Simulation summary

[DFT (PBE)] Al2TaNbO8 (Cm), ε_biax = -1.5% in the (001) plane: maximum distance from Al to its first-shell neighbors = 2.041 angstrom, (001) out-of-plane strain = 0.969 %
[DFT (PBEsol)] TbAl4 (Imma), ε_biax = -1% in the (001) plane: maximum distance from Al to its first-shell neighbors = 3.113 angstrom, (001) out-of-plane strain = 0.532 %
[r2SCAN meta-GGA] PtCu2Al3 (Fmm2), under 3 GPa: maximum distance from Al to its first-shell neighbors = 3.250 angstrom, (V − V0)/V0 = -2.046 %
[DFT (PBEsol)] PtNiCu2Al4 (Pmmm), ε_biax = +2% in the (001) plane: maximum distance from Al to its first-shell neighbors = 3.073 angstrom, (001) out-of-plane strain = -2.694 %
[DFT (PBEsol)] Al4P2AsSb (Pmm2), +1.5% uniaxial strain along [001]: maximum distance from Al to its first-shell neighbors = 2.623 angstrom, mean transverse strain ε_trans = -0.490 %
[DFT (PBE)] GaAlSb2 (Pmc21): maximum distance from Al to its first-shell neighbors = 2.705 angstrom
[DFT (PBEsol)] ordered Ga0.2Al0.8Sb (Imm2), +1% [010] uniaxial strain: maximum distance from Al to its first-shell neighbors = 2.679 angstrom, mean transverse strain ε_trans = -0.260 %
[DFT (PBE)] Sr3Hf3Al16 (C2/m), ε_biax = -2% in the (001) plane: maximum distance from Al to its first-shell neighbors = 3.349 angstrom, (001) out-of-plane strain = 2.751 %
[DFT (PBE)] In2GaAlSb4 (Fmm2), -1.5% biaxial strain in the (001) plane: maximum distance from Al to its first-shell neighbors = 2.713 angstrom, (001) out-of-plane strain = 1.542 %
[DFT (PBE)] Sc2GaAl3N6 (Cm), ε_biax = +1% in the (100) plane: maximum distance from Al to its first-shell neighbors = 2.188 angstrom, (100) out-of-plane strain = -0.377 %
[DFT (PBEsol)] InGaAl2N4 (Cm), +2% biaxial strain in the (001) plane: maximum distance from Al to its first-shell neighbors = 1.987 angstrom, (001) out-of-plane strain = -1.609 %
[DFT-LDA] RhCu3Al8 (C2), ε_biax = -1.2% in the (001) plane: maximum distance from Al to its first-shell neighbors = 3.285 angstrom, (001) out-of-plane strain = 1.750 %
[DFT (PBE)] GaAlAsSb (Pmm2), -1% [100] uniaxial strain: maximum distance from Al to its first-shell neighbors = 2.655 angstrom, mean transverse strain ε_trans = 0.236 %
[r2SCAN meta-GGA] In2AlAsSb2 (Imm2), under 4.5 GPa: maximum distance from Al to its first-shell neighbors = 2.603 angstrom, (V − V0)/V0 = -7.083 %
[rev-vdW-DF2] AlB2N3 (Cm), ε_biax = -2.4% in the (001) plane: maximum distance from Al to its first-shell neighbors = 1.932 angstrom
[DFT (PBEsol)] InGa2Al2Sb5 (Imm2), under 4 GPa: maximum distance from Al to its first-shell neighbors = 2.617 angstrom, (V − V0)/V0 = -6.535 %